Computed values

With GGA-PBEsol, we obtain for cubic nickel silicide (NiSi₂) (Fm-3m) a near-Fermi-level density of states (DOS, window half-width ≈ 0.2 eV) of 0.298 states/eV per atom and a mean carrier speed at the Fermi energy of 6.564 10⁵ m/s.
With r²SCAN, we obtain for rhombohedral vanadium palladium nitride (V₂PdN) (R-3m) a near-Fermi-level density of states (DOS, window half-width ≈ 0.2 eV) of 0.803 states/eV per atom, a mean carrier speed at the Fermi energy of 3.482 10⁵ m/s, a direction-averaged ω_p of 5.144 eV, a free-carrier plasma energy in the ab plane of 5.679 eV, a direction-averaged ρλ of 7.156 10⁻¹⁶ Ω m² and a basal-plane ρλ of 5.865 10⁻¹⁶ Ω m².
Calculations on hexagonal Nb-Ru compound NbRu₂ (P-6m2) with HSE yield a near-Fermi-level density of states (DOS, window half-width ≈ 0.2 eV) of 0.740 states/eV per atom.
Calculations on 1T-TiTe2 (P-3m1) with optB88-vdW yield a near-Fermi-level density of states (DOS, window half-width ≈ 0.2 eV) of 0.496 states/eV per atom and a mean carrier speed at the Fermi energy of 3.534 10⁵ m/s.
With BEEF-vdW, we obtain for PtCoO₂ delafossite (under +1.5% shear between [1-100] and [11-20]) a near-Fermi-level density of states (DOS, window half-width ≈ 0.2 eV) of 0.223 states/eV per atom, a mean carrier speed at the Fermi energy of 4.832 10⁵ m/s, a strain energy per atom of 0.645 meV per atom and a shear stress σ_s of 1.315 GPa.
Calculations on ScSbSe (P4/nmm) (+3% uniaxial strain along [001]) with HISS+SOC yield a near-Fermi-level density of states (DOS, window half-width ≈ 0.2 eV) of 0.339 states/eV per atom, a strain energy per atom of 7.101 meV per atom and a tension-positive uniaxial stress of 2.973 GPa.
With rev-vdW-DF2, we obtain for Au2InCuSb2 (R3m) a near-Fermi-level density of states (DOS, window half-width ≈ 0.2 eV) of 0.430 states/eV per atom.
Calculations on tetragonal YC₂ (uniaxial strain ε = -2% along [110]) with GGA-PBEsol yield a near-Fermi-level density of states (DOS, window half-width ≈ 0.2 eV) of 0.252 states/eV per atom, a mean carrier speed at the Fermi energy of 9.334 10⁵ m/s, a strain energy per atom of 3.999 meV per atom and a tension-positive uniaxial stress of -4.939 GPa.
With r²SCAN, we obtain for tetragonal Ti-W-Ni compound Ti₂WNi (P4/mmm) a near-Fermi-level density of states (DOS, window half-width ≈ 0.2 eV) of 0.863 states/eV per atom and a mean carrier speed at the Fermi energy of 3.514 10⁵ m/s.
Calculations on Na (Im-3m) with HSE yield a near-Fermi-level density of states (DOS, window half-width ≈ 0.2 eV) of 0.406 states/eV per atom and a mean carrier speed at the Fermi energy of 12.20 10⁵ m/s.
Calculations on tetragonal La-Cu-Al compound La₄CuAl (P4/mmm) with rev-vdW-DF2 (remark: doubtful) yield a near-Fermi-level density of states (DOS, window half-width ≈ 0.2 eV) of 1.047 states/eV per atom.
With HISS, we obtain for orthorhombic Nb-Co-Mo compound NbCoMo₄ (Cmm2) (+2.4% (001) biaxial strain) a near-Fermi-level density of states (DOS, window half-width ≈ 0.2 eV) of 0.427 states/eV per atom, a strain energy per atom of 20.54 meV per atom and a half-trace of the in-plane stress tensor (compression negative) of 9.034 GPa.
With vdW-DF-cx, we obtain for B2 RuAl (Pm-3m) (+1% biaxial strain in the (110) plane, other dimensions held) a near-Fermi-level density of states (DOS, window half-width ≈ 0.2 eV) of 0.827 states/eV per atom, a mean carrier speed at the Fermi energy of 5.385 10⁵ m/s, a strain energy per atom of 4.256 meV per atom and a half-trace of the in-plane stress tensor (compression negative) of 4.836 GPa.
With GGA-PBEsol, we obtain for V4Cr (R-3m) a near-Fermi-level density of states (DOS, window half-width ≈ 0.2 eV) of 1.367 states/eV per atom, a G_Hill of 39.66 GPa, a Hill-averaged Young's modulus of 112.0 GPa, an elastic stiffness constant C11 of 257.7 GPa, an elastic stiffness constant C12 of 188.2 GPa and an elastic stiffness constant C13 of 186.1 GPa.
Calculations on orthorhombic Mg-Ti-Pt compound MgTi₂Pt₂ (Immm) (keeping the MgSc₂Pt₂ lattice) with GGA-PBEsol yield a near-Fermi-level density of states (DOS, window half-width ≈ 0.2 eV) of 1.061 states/eV per atom, a spin polarization P close to the Fermi level of 28.36 %, a max. atomic spin moment m_s of 0.291 μ_B, a direction-averaged ω_p of 3.459 eV and a direction-averaged ρλ of 13.71 10⁻¹⁶ Ω m².
Calculations on rhombohedral HgCuSTe (R3m) with LDA yield a near-Fermi-level density of states (DOS, window half-width ≈ 0.2 eV) of 0.538 states/eV per atom.